Computed values

According to DFT (PBEsol), příbramite (CuSbSe2) (-1.5% biaxial strain in the (001) plane) has a calculated band gap of 0.52 eV. Measurements on unstrained CuSbSe2 (Pnma) find a band gap of 1.09 eV (approximate value).